1. gaseous CClBrI⁻, singlet, anion of: bromochloroiodomethyl radical: ωB97X-D3(BJ) zero-point energy 0.129 eV
2. gaseous SbCl2(OMe), name: dichloro(methoxo)antimony: ωB97X-D3(BJ) zero-point energy 1.215 eV, lowest harmonic wavenumber 51 cm-1, highest harmonic wavenumber 3148 cm-1
3. gaseous MgI2⁻, doublet, anion of: magnesium diiodide: ωB97X-D3(BJ) zero-point energy 0.036 eV
4. gaseous GeBr2⁻, doublet, anion of: dibromogermylene: ωB97X-D3(BJ) zero-point energy 0.034 eV
5. gaseous IrS3⁻, triplet, anion of: iridium trisulfide: ωB97X-D3(BJ) zero-point energy 0.124 eV
6. gaseous Mo(O)EtCl⁺, doublet, cation of: chloro(ethyl)oxomolybdenum: ωB97X-D3(BJ) zero-point energy 1.881 eV
7. gaseous SO2Br⁺, singlet, rearranged, cation of: bromodioxosulfur: ωB97X-D3(BJ) zero-point energy 0.244 eV
8. gaseous ZrCl3(OtBu)⁻, doublet, anion of: (tert-butoxo)trichlorozirconium: ωB97X-D3(BJ) zero-point energy 3.503 eV
9. gaseous Si(O)MeF, name: fluoro(methyl)oxosilicon: ωB97X-D3(BJ) zero-point energy 1.188 eV, lowest harmonic wavenumber 90 cm-1, highest harmonic wavenumber 3188 cm-1
10. gaseous IrFCl3⁺, singlet, cation of: trichlorofluoroiridium: ωB97X-D3(BJ) zero-point energy 0.165 eV, lowest harmonic wavenumber 81 cm-1, highest harmonic wavenumber 746 cm-1
11. gaseous Ru(allyl)(CO)⁺, singlet, cation of: (allyl)(carbonyl)ruthenium: ωB97X-D3(BJ) zero-point energy 2.200 eV
12. gaseous GaEtCl2⁺, doublet, cation of: dichloro(ethyl)gallium: ωB97X-D3(BJ) zero-point energy 1.786 eV
13. gaseous CrS⁺, quartet, cation of: chromium monosulfide: ωB97X-D3(BJ) zero-point energy 0.025 eV, harmonic wavenumber 397 cm-1
14. gaseous BeI2⁺, doublet, cation of: beryllium diiodide: ωB97X-D3(BJ) zero-point energy 0.069 eV
15. gaseous HfMe⁻, triplet, anion of: methylhafnium: ωB97X-D3(BJ) (remark: more diffuse functions might bind the anion more; the ion is at best metastable) zero-point energy 0.859 eV, lowest harmonic wavenumber 244 cm-1, highest harmonic wavenumber 3024 cm-1
16. gaseous TaBr2⁺, triplet, cation of: tantalum dibromide: ωB97X-D3(BJ) zero-point energy 0.044 eV
17. gaseous InMeI⁺, singlet, cation of: iodo(methyl)indium: ωB97X-D3(BJ) zero-point energy 1.006 eV, lowest harmonic wavenumber 92 cm-1, highest harmonic wavenumber 3197 cm-1
18. gaseous InMe(NHMe), name: methyl(methylamido)indium: ωB97X-D3(BJ) zero-point energy 2.407 eV
19. gaseous RuHCl2, name: dichlorohydridoruthenium: ωB97X-D3(BJ) zero-point energy 0.237 eV
20. gaseous ZnCl(dmp), name: chloro(3-dimethylaminopropyl)zinc: ωB97X-D3(BJ) zero-point energy 4.639 eV
21. gaseous TiCpF⁺, doublet, cation of: (cyclopentadienyl)fluorotitanium: ωB97X-D3(BJ) zero-point energy 2.363 eV
22. gaseous SiCl2(CO)⁺, doublet, cation of: carbonyldichlorosilicon: ωB97X-D3(BJ) zero-point energy 0.313 eV, lowest harmonic wavenumber 85 cm-1, highest harmonic wavenumber 2350 cm-1
23. gaseous Pb(OH)3⁻, singlet, anion of: trihydroxolead: ωB97X-D3(BJ) zero-point energy 1.025 eV, lowest harmonic wavenumber 123 cm-1, highest harmonic wavenumber 3855 cm-1
24. gaseous CrOF2⁻, quartet, anion of: difluorooxochromium: ωB97X-D3(BJ) zero-point energy 0.165 eV
25. gaseous TeO2Br2⁺, doublet, cation of: dibromodioxotellurium: ωB97X-D3(BJ) zero-point energy 0.179 eV, lowest harmonic wavenumber 46 cm-1, highest harmonic wavenumber 943 cm-1
26. gaseous c-C4F7⁺, singlet, cation of: heptafluorocyclobutyl radical: ωB97X-D3(BJ) zero-point energy 1.189 eV
27. gaseous SiHFCl⁻, singlet, anion of: chlorofluorosilyl radical: ωB97X-D3(BJ) zero-point energy 0.296 eV
28. gaseous CHBr3, name: tribromomethane: ωB97X-D3(BJ) zero-point energy 0.508 eV, lowest harmonic wavenumber 158 cm-1, highest harmonic wavenumber 3221 cm-1
29. gaseous CClBr⁺, doublet, cation of: bromochloromethylene: ωB97X-D3(BJ) zero-point energy 0.133 eV
30. gaseous TiMeCl, name: chloro(methyl)titanium: ωB97X-D3(BJ) zero-point energy 0.940 eV, lowest harmonic wavenumber 88 cm-1, highest harmonic wavenumber 3126 cm-1
31. gaseous AlCl2Br⁻, doublet, anion of: bromodichloroaluminium: ωB97X-D3(BJ) zero-point energy 0.100 eV
32. gaseous Zn(OH)2, name: dihydroxozinc: ωB97X-D3(BJ) zero-point energy 0.699 eV, lowest harmonic wavenumber 157 cm-1, highest harmonic wavenumber 3917 cm-1